{"formula": "Bi2Te2Se(0001)/WO3(001) interface", "xc": "r2SCAN+rVV10 with HSE06 band edges", "VBO (Bi2Te2Se − WO3) [eV]": 1.95}